Computed values

* CuPt7 [Fm-3m, #225]: DFT-PBEsol ΔHf -0.1 eV/atom
* Br6Cs2InSc [Fm-3m, #225]: DFT-PBE G_VRH 5.71 GPa, isotropic Young's modulus in the Voigt–Reuss–Hill (VRH) scheme 15.66 GPa, C11 43.51 GPa, C12 8.81 GPa, C44 2.09 GPa
* Cl2MoP2W [P-6m2, #187]: RPBE density of states within about 0.2 eV of the Fermi energy 0.816 states/eV per atom
* ordered Ta0.5Nb0.5C [P4/mmm, #123]: DFT (r2SCAN) (remark: doubtful: it includes the strain energy of another functional's geometry) ΔHf -0.7 eV/atom
* Cd2MgS4Zn [P2221, #17]: MACE-MPA-0 (machine-learned potential) lowest q = 0 optical phonon frequency ν_opt (minus sign if imaginary) 49.04 cm⁻¹
* Al2N3Y [Immm, #71], in the unit cell of YSc2N3: hybrid DFT (HSE06) calculated lowest direct bandgap 2.214 eV
* S8Sn3Zr [R-3m, #166]: DFT-PBEsol mh* (harmonic average over directions) 0.856 mₑ
* AgAl2CuNi2 [Amm2, #38], +2.4% biaxial strain parallel to (001): DFT-PBEsol density of states within about 0.2 eV of the Fermi energy 0.399 states/eV per atom, elastic strain energy 14.23 meV per atom, mean in-plane stress σ∥ (positive = tensile) 6.055 GPa
* YInGa2N4 [Cm]: HSEsol calculated VBM–CBM gap 1.5 eV
* anti-CdCl2-type cesium oxide, -2.25% biaxial strain parallel to (0001): DFT (r2SCAN) lowest q = 0 optical phonon frequency ν_opt (minus sign if imaginary) 51.85 cm⁻¹
* Nb2TaN3 [P-6m2], at 4 GPa: DFT (LDA) volume 10 Å³ per atom
* ZrO2 [P42/nmc]: DFT-PBEsol low-frequency dielectric constant 51 [measured: static permittivity = 26 (tetragonal, ceramic, 298 K, at 100 kHz)]